DFT results

r2SCAN+rVV10 gives the reaction BH3(g) → BH2* + H* (dissociative adsorption; BH2 goes to the C atom and H to the Si atom) at an atom of a step's edge and the lower terrace's nearest (bare Si and bare C) on bilayer-stepped 4H-SiC(0001̄), otherwise H-saturated (2.62 nm² surface cell) a length of the new B-C bond in the product of 1.54 Å and a length of the new H-Si bond in the product of 1.49 Å.